First-principles data

At the r2SCAN level, vacancy-compensated Nd-doped Pca2₁ ZrO2, Nd on 6.25% of cation sites and vacancies on 1.56% of O sites (Zr30Nd2O63 SQS (one configuration), (001) film, in-plane strain 0% biaxial, single domain, long axis labelled 1, polarization axis labelled 3 with its sense taken from the fluorite parent) (remark: not checked against measurements) shows a stiffness matrix element C11 of 325 GPa, a stiffness matrix element C22 of 360 GPa, a stiffness matrix element C33 of 360 GPa, a stiffness matrix element C23 of 120 GPa, a stiffness matrix element C13 of 100 GPa and a stiffness matrix element C12 of 127 GPa.
According to ωB97X-D3(BJ), the transition state for the protolysis reaction PtF6 + (CH3)3CNH2 → Pt((CH3)3CNH)F5 + HF in the gas phase (along the triplet reaction coordinate) has a d(Pt–F) of the breaking bond of 2.62 Å, a MBO(Pt–F) for the breaking bond of 0.17, a d(H–N) of the breaking bond of 1.61 Å, a MBO(H–N) for the breaking bond of 0.12, an interatomic distance R(Pt-N) of the incipient bond of 2.69 Å and a MBO of the forming Pt–N bond of 0.17.
At the r²SCAN with HSE06 band edges level, Be substituting for Zr in ordered Hf0.5Zr0.5O2 (space group P-1) (chemically ordered alloy, elemental reservoirs (Δμi = 0 for all species)) (remark: not checked against measurements) shows a defect formation energy with EF halfway between the VBM and CBM of 5.79 eV and a stable charge state q at midgap EF of -2 e.
According to LDA, polar Pca2₁ ZrO2 with cation-site fractions of 3.12% Ca and 3.12% W (unstressed, a single quasi-random Zr30CaWO64 supercell, uniform P reversal in which polar and spacer layers trade places) (remark: not checked against measurements) has a ΔEsw (switching barrier) of 31.6 meV per formula unit, a relative energy of the reversed state (initial state = 0, dopants not redistributed) of -0.2 meV per formula unit and a Ps along c (ΔP/2) of 55.9 μC cm⁻².
According to G0W0@ωB97X-D3(BJ)//ωB97X-D3(BJ), gaseous MoO(NH2) (name: amidooxomolybdenum) (remark: not checked against measurements) has a binding energy of occupied level 1, counted from the highest, with levels of like energy grouped of 7.8 eV, a binding energy of occupied level 2, counted from the highest, with levels of like energy grouped of 8.6 eV, a binding energy of occupied level 3, counted from the highest, with levels of like energy grouped of 9.1 eV, a binding energy of occupied level 4, counted from the highest, with levels of like energy grouped of 10.4 eV, a binding energy of occupied level 5, counted from the highest, with levels of like energy grouped of 10.9 eV and a binding energy of occupied level 6, counted from the highest, with levels of like energy grouped of 11.7 eV.
According to RPBE//rev-vdW-DF2, SiH2I2 adsorbed on Si-terminated C54-TiSi2(111) precovered with 8.8 Br per nm² (1.36 nm² cell) (remark: the same calculation in rev-vdW-DF2 missed its lab check on clean surfaces; the surface itself rearranges; the layer rearranges into a lower form than its reference; a pose with a barely broken bond is lower; an adsorbed state may be short-lived; it may split as it lands; the layer has a lower arrangement that the search missed; the search may have missed a lower arrangement of the layer; may include a further rebuilding of the surface; the layer is metastable; it binds differently on the clean surface) has an E_ads − E_ads(clean surface), positive if weaker of -0.13 eV.
At the r²SCAN with half a core hole level, an O atom (of a hydroxyl; neighbours In at 2.13 Å (which has 6 O), In at 2.24 Å (6 O); H at 0.975 Å; 0.98 Å from the defect) at interstitial H (charge +1; as a hydroxyl; nearest metals In at 2.6 Å, In at 2.6 Å, In at 2.8 Å, Zn at 2.9 Å and Zn at 3.1 Å) in amorphous oxide of In and Zn in the atomic ratio 1:1 (remark: such values missed their lab check; a learned potential made the glass) shows an O K-edge onset energy relative to that of the same atom in the defect-free cell of 2.06 eV and a centre-of-gravity shift of the O K-edge absorption spectrum with respect to the same atom in the defect-free cell of 1.21 eV.
According to LAK ΔSCF on r²SCAN geometries, a Ga atom (neighbours O at 1.80, 1.86, 1.86 and 1.87 Å; nearest metal Ga at 3.11 Å; 2.56 Å from the defect) at an O vacancy (charge +2; the missing O was bonded to 1 In and 2 Ga; nearest metals Ga at 2.6 Å, In at 2.6 Å, Ga at 2.8 Å, Ga at 3.0 Å and Ga at 3.2 Å) in amorphous InGaZnO_x (In/Ga/Zn molar ratio 1/4/1) (remark: not checked against measurements; a learned potential made the glass; without the cell's charged background, about 0.2 eV higher per unit of positive charge) has a Ga 2p XPS binding energy shift vs. the mean over Ga atoms in the defect-free film of 0.08 eV.
At the r²SCAN+rVV10 level, fluorinated anatase TiO2(001) slab with 4.7 terminal F nm⁻², in which 0.8 O nm⁻² have been exchanged, each for 2 F (surface unit cell of 1.28 nm²) (remark: a rebuilt layer, which a real surface needn't reach; from a provisional projection) shows a mean F-Ti ICOHP for added F bonded to 1 Ti of -6.46 eV and a mean F-Ti bond order (ICOBI) for added F bonded to 1 Ti of 0.96.
At the PW6B95-D3(BJ)//ωB97X-D3(BJ) level, the gas-phase abstraction Ti(CH3)2Cp2 + CH3 → Ti(CH2)(CH3)Cp2 + CH4 (remark: the same calculation in ωB97M-V missed its lab check on activation energies) shows a ΔH‡ (298 K, doublet path, vs. separated reactants) of 28.9 kJ/mol.
At the PBEsol on HSE06 geometries level, Si on Al's site next to Ti on Al's site in wurtzite AlN (space group P63mc) (charge 0, spin 1, about C1 symmetry, nucleus: Al with 4 N at 1.83 to 1.90 Å, 3.16 Å from the atom with the most spin) shows an e²qQ/h of ²⁷Al of -3.87 MHz and a local spin population from Voronoi analysis of 0.014 electrons.
According to r²SCAN+rVV10, a C atom (in C4H10NSi; bonded to 3 H and N; one of 2 alike) of reacted SiMe2(NMe2)2 (split into C4H10NSi (on Ti), 2 × H (on Ti) and C2H6N (on Ti)) on Ti(0001) (clean surface) (adsorbate coverage of 0.84 per nm²) (remark: other products may be lower) has a shortest C–H bond length of 1.09 Å, a largest bond length d(C–H) of 1.10 Å, a bond length d(C-N) of 1.45 Å and a height above the topmost non-hydrogen atom of the adsorbate-free surface of 4.0 Å.
According to RPBE//rev-vdW-DF2, CO2* → CO* + O* on Rh(211) precovered with 7.5 O/nm² (1.07 nm² surface supercell) (remark: the barrier may be too high, as the path starts above the reactants' lowest state; the layer rearranges into a higher form than its reference, and a lower one may exist; it binds differently on the clean surface) has a coverage-induced shift of the transition-state energy from its clean-surface value, both relative to the gas phase of 0.86 eV.
According to rev-vdW-DF2//r²SCAN+rVV10, O3 adsorbed on α-cristobalite SiO2(101) with 4.9 Si-H per nm² (coverage 0.61 per nm², reacted: split into OH (with H from the surface, on Si) and O2H (with H from the surface, on Si), 1 O-O bond opened) (remark: not checked against measurements; other products may be lower) has an adsorption energy with surface reaction, referenced to the gas-phase molecule (exothermic negative) of -7.11 eV.
According to r²SCAN on HSE06 geometries, a defect pair of Ca substituting for Al and Ge substituting for Al in alpha-aluminum(III) oxide (space group R-3c) (charge -1, spin 1/2, about C3 symmetry, nucleus: Al with 6 O at 1.85 to 2.00 Å, 3.54 Å from the atom with the most spin, mean of 3 alike) (remark: this charge is never the stable one) has an e²qQ/h of ²⁷Al of -3.74 MHz and a local spin population from Voronoi analysis of 0.002 electrons.
According to PBEsol on HSE06 geometries, Al on Zr's site next to Ta on Zr's site in monoclinic ZrO2 (space group P21/c) (charge -1, spin 1/2, about C1 symmetry, nucleus: O with 1 Ta at 2.02 Å and 2 Zr at 2.08 to 2.11 Å, 2.02 Å from the atom with the most spin) has an isotropic ¹⁷O hyperfine constant A_iso of 3.85 MHz, a ¹⁷O dipolar hyperfine coupling T (A∥ = a_iso + 2T) of -3.33 MHz, a ¹⁷O NQCC of 2.23 MHz and a local spin population from Voronoi analysis of 0.044 electrons.
At the r2SCAN level, interstitial C at the C core of the 90° Shockley partial in cubic carborundum (SiC) (space group F-43m) (Burgers vector 1/6⟨112⟩, line along ⟨110⟩, glide plane (111), core structure: glide set, with the double-period reconstruction, one defect per 12.3 Å of line) shows a distance from the dislocation core center to the most stable site, q = 0 of 0.3 Å and a percentage excess in Voronoi volume, in the pristine core, at its preferred site in charge state 0 of -0.5 %.
According to HSE06, a-La2O3/a-SiO2 interface with a nearby oxygen vacancy (interface 1, depth 0.5 Å into a-La2O3, CN(La) = 2, CN(Si) = 1) (remark: one site in one model; a nearby site is lower; a lower state of another sort isn't counted; not converged with the cell's size; a lower structure may be missing; this method missed its lab check) has a +2/+1 CTL referenced to the VBM of amorphous La2O3 of 1.19 eV, a thermodynamic transition level (+2/+1), energy below the conduction band minimum of amorphous La2O3 of 3.53 eV, a +2/+1 CTL referenced to the VBM of amorphous SiO2 of 3.25 eV and a thermodynamic transition level (+2/+1), energy below the conduction band minimum of amorphous SiO2 of 4.22 eV.
According to HSE06, an O interstitial defect near the Al2O3–Al0.25Ga0.75N(0001) interface (5.9 Å into the Al0.25Ga0.75N from interface 1, the Ga face, (0001), of Al0.25Ga0.75N against Al2O3, bonded to 1 Al + 3 Ga at charge +2, bonded to 1 Al + 2 Ga at charge -2, Fermi level at the VBM of Al0.25Ga0.75N, against O2 molecules) (remark: one site in one model; includes a wider rearrangement of the stack; the defect moves or rebonds away from this site; not checked against measurements) has a defect formation energy in charge state +2 of -1.80 eV and a defect formation energy in charge state +1 of -0.20 eV.
According to transition-state theory with Eckart tunneling on ωB97M-V//ωB97X-D3(BJ), the gas-phase oxidative addition Ru(Me-amd)2(CO) + SiH2Cl2 → Ru(Me-amd)2(SiH2Cl)Cl(CO) (Me-amd: N,N'-dimethylacetamidinate) (remark: this method missed its lab check on rates; overstated, as the saddle lies below the reactants; may be far slower at low pressure; the pair may be trapped as a complex) has a common logarithm of the limiting high-pressure reaction probability per collision at 100 °C of -6.3, a common logarithm of the limiting high-pressure reaction probability per collision at 200 °C of -6.4, a common logarithm of the limiting high-pressure reaction probability per collision at 300 °C of -6.5 and a common logarithm of the limiting high-pressure reaction probability per collision at 400 °C of -6.5.
According to r²SCAN+rVV10//rev-vdW-DF2, the reaction Zr(CH3O)(MeCp)* → Zr(MeCp)* + CH3O* on Al-terminated D023-ZrAl3(110) (remark: the same calculation in rev-vdW-DF2 missed its lab check) has a forward activation barrier from the adsorbed reactant of 0.93 eV.
At the rev-vdW-DF2 level, (CH3)2NNH2* → N(CH3)2* + NH2* on Ir(111) precovered with 7.8 Cl atoms/nm² (1.03 nm² surface supercell) (remark: the barrier may be too high, as the path starts above the reactants' lowest state; the saddle has no imaginary mode on a rigid slab; the layer rearranges into a higher form than its reference, and a lower one may exist; the search may have missed a lower arrangement of the layer) shows a transition-state N–N bond length for the bond being broken of 2.48 Å, a net atomic Bader charges summed over the adsorbate in the transition state of -0.06 e and a zero-point energy correction to the forward activation energy of -0.11 eV.
At the rev-vdW-DF2 level, the band of the symmetric C-H stretch of CH3 bonded to Si (3 modes per cell) at the reacting site after the step O-H* + SiMe3(NMe2) → O-SiMe3* + HNMe2 on Ge(100)-(2×1), with one OH and one H on each dimer, and every OH on the same side of the row (1.3 nm² cell) (remark: not checked against measurements; the product may have lower forms) shows an infrared band strength per cell for out-of-plane polarisation of 2.0 km/mol.
At the RPBE on rescaled r²SCAN geometries level, decohesion at a (100) layer of gold atoms substituting for molybdenum in cubic molybdenum (Mo) (space group Im-3m) (Γ_Au = 2.52 nm⁻² (1 per 4 primitive 2D cells), cell charge q = 0, cleaved between atomic planes spaced by 1.58 Å) (remark: not checked against measurements; may be of another magnetic state) shows a relaxed work of separation W_sep (both surfaces combined) of 4.86 J/m^2.
According to binary-encounter-Bethe (BEB) theory on G0W0 levels//ωB97X-D3(BJ), gaseous SnF3Cl (name: chlorotrifluorotin) (remark: not checked against measurements) has an electron-impact total ionization cross section (TICS) at 15 eV of 0.210 Å², an electron-impact total ionization cross section (TICS) at 20 eV of 1.90 Å², an electron-impact total ionization cross section (TICS) at 30 eV of 4.93 Å², an electron-impact total ionization cross section (TICS) at 50 eV of 7.91 Å², an electron-impact total ionization cross section (TICS) at 70 eV of 8.96 Å² and an electron-impact total ionization cross section (TICS) at 100 eV of 9.23 Å².
At the HSE06 on r²SCAN geometries level, a Zn atom (bonded to 4 O at 1.93 to 2.03 Å) (the higher in coupling of 2 such) in amorphous InGaZnO_x (In/Ga/Zn molar ratio 2/1/2) (quenched structure 6, no defects) (remark: such values missed their lab check; a learned potential made the glass) shows a nuclear quadrupole coupling constant C_Q of ⁶⁷Zn of 18.7 MHz.
At the DD-PBE0 on HSE06 geometries level, a defect pair of Te substituting for P and the Ga vacancy in gallium monophosphide (GaP) (charge -1, spin 1/2, about Cs symmetry, nucleus: P with 3 Ga at 2.31 to 2.33 Å, 3.73 Å from the atom with the most spin, mean of 2 alike) (remark: the isotropic part lacks core polarization) shows an A_iso(³¹P) of 65.9 MHz and a b(³¹P) (A∥ = a + 2b) of 13.9 MHz.
According to optB88-vdW//rev-vdW-DF2, the dissociation of adsorbed SiBrCl2 to adsorbed SiCl2 and Br on Sc/Si-terminated ScSi(010) (unit cell with c < a < b) (remark: the same calculation in rev-vdW-DF2 missed its lab check) has a forward activation barrier from the adsorbed reactant of 0.05 eV.
According to r2SCAN, the bound He–vacancy pair, with the vacancy on the N site, in cubic tungsten mononitride (WN) (space group Pm-3m) (He next to 5 N, including the vacancy's formation, He taken from He gas, removed N referred to the pure element) (remark: not checked against measurements; a site further from the vacancy may bind it more) has an E_sol (no ZPE) of 4.53 eV and a ZPE-corrected solution energy of 4.65 eV.
At the PBE0-D3(BJ)//ωB97X-D3(BJ) level, the formation of Ga(CH3CH)(C2H5)2 and OH from Ga(C2H5)3 and a free O atom via gas-phase abstraction (remark: the same calculation in ωB97M-V missed its lab check on activation energies; the saddle lies below the separated products) shows a H(TS) − H(separated reactants) at 298 K on the triplet (S = 1) surface of -110.2 kJ/mol.
At the r2SCAN level, cleavage through a sheet of In on Ru sites in the (0001) plane of Ru (space group P63/mmc) (3.95 In per nm² or 1 per 4 primitive cells of the plane, neutral cell, cut between atomic planes 2.13 Å apart) (remark: not checked against measurements; r2SCAN probably overstates the clean faces' magnetism) shows a relaxed work of separation W_sep (both surfaces combined) of 4.24 J/m^2.
According to HSE06 on r²SCAN geometries, an isolated Ni atom dissolved in low-density a-SiO2 (q = +1, midgap Fermi level, mean over the most stable site in each supercell) (remark: not checked against measurements; the glass is a bond-switching model) has a solution energy referenced to the isolated Ni atom of -2.06 eV.